First-principles data

CrTi2ZrN4 [P4/mmm], Hf substituting for Zr, 1 in 4 by OFR2 => DOS near E$_F$ (about ±0.4 eV) 0.413 states/eV per atom, degree of spin polarisation around E$_F$ 0.89 %, net spin magnetization integrated over the cell 9.546 μ_B, max. atomic spin moment m$_s$ 2.569 μ_B
(110)-oriented orthorhombic Tl$_2$Cu$_2$GeTe$_4$ surface [#42], 12.4 Å film by GGA-PBEsol => calculated E$_g$ 0.49 eV